| Formula | Symmetry | Case | lab value | Theory | Result |
|---|---|---|---|---|---|
| TiN | Fm-3m | on the lattice of VN | unstrained TiN (rock-salt (B1), Fm-3m): band gap = 0 eV (a metal, no gap) | DFT-r2SCAN | calculated band gap 0.0 eV |
| Sr₃ZrSn₂O₉ | P-3m1 | - | - | DFT-r2SCAN | calculated band gap 3.9 eV |
| HfZrSe₂Te₂ | P-3m1 | - | - | DFT (LDA) | density of states within about 0.2 eV of the Fermi level 0.256 states/eV per atom |
| ordered Ta₀.₅Nb₀.₅Te₂ | P-3m1 | - | - | PBE+D3(BJ) | volume 25 Å³/atom |
| AlPN₂ | P-6m2 | on the lattice of AlBN2 | - | r2SCAN+rVV10 | density of states within about 0.2 eV of the Fermi level 0.301 states/eV per atom; mean Fermi velocity 7.167 10⁵ m/s |
| NiPt₃GeSi₃ | Pm | -3.6% biaxial strain in the (010) plane | - | DFT-PBE | lattice constant a 5.348 Å; lattice constant b 3.743 Å; lattice constant c 5.789 Å; density 11.48 g/cm³; mean distance to the nearest neighbour 2.400 Å; shortest distance from Ni to its first shell of neighbours 2.364 Å |
| cubic LaAlO3 | Pm-3m | - | LaAlO3 (perovskite): band gap = 5.6 eV (d-state bandgap) | GW (G0W0@PBE) | calculated band gap 4.8 eV |
| Y₃Ga₂AlN₆ | Cm | - | - | DFT-PBEsol | hole mass (harmonic mean over directions) 2.197 m_e |